DFT results

[r²SCAN] Mn5Al2Si3 (space group I4/mmm): atomic volume = 13.2 Å³ per atom
[r²SCAN] LaGe3N5 (space group P21/c): atomic volume = 13.5 Å³ per atom